Simulation summary

amorphous HfO2 with 6.7 OH per nm², then modified (added HF: 6.7 per nm²), recoil ejection of H2O from the surface, H2O given 1.017 eV along the outward surface normal as one unit, without covalent bonds to the substrate, H the outermost atom, 1.19 nm² cell, T = 0 K, one MD run by r2SCAN molecular dynamics (remark: may be off, as the trajectory didn't conserve energy well; a learned potential made the glass) → maximum substrate atom displacement at the moment of H2O escape 0.62 angstrom
wurtzite ZnO(10-10), initially bare, with O replaced by 2 F at 0.7 per nm², recoil ejection of ZnF from the surface, collective outward surface-normal recoil of 8.314 eV on ZnF with its co-shared ligands, 2 Zn-O, 1 Zn-F and 1 F-Zn substrate bonds, Zn 1.36 Å below the highest atom, 1.34 nm² cell, 0 K, one trajectory by r2SCAN molecular dynamics → maximum substrate atom displacement at the moment of ZnF escape 0.82 angstrom
GaN(0001) surface with OH on 75 % of the outermost Ga atoms and H2O on the remaining 25 %, recoil ejection of Ga(OH) from the surface, T = 0 K, supercell area 1.05 nm², one trajectory following a 11.01 eV outward normal recoil of the whole Ga(OH) species, with its Ga atom 2.34 Å deeper than the topmost atom and 3 Ga–N bonds to the surface by r2SCAN molecular dynamics → maximum substrate atom displacement at the moment of Ga(OH) escape 0.79 angstrom